CoCp2 adsorbed on bare Ge(100), with buckled dimers (p(2×2)), coverage 0.78 per nm², intact by r²SCAN+rVV10 (remark: partly dissociated, with a bond stretched by over 18%; a dense layer's value rather than a lone molecule's) => shortest bond length between an Co atom of the adsorbate and an Ge atom of the surface 2.33 angstrom, shortest bond length between an C atom of the adsorbate and an Ge atom of the surface 2.08 angstrom, largest change in Co–C bond distance upon adsorption 1.478 angstrom, largest change in d(C–C) from the free to the adsorbed molecule -0.084 angstrom, largest change in C–H bond distance upon adsorption 0.014 angstrom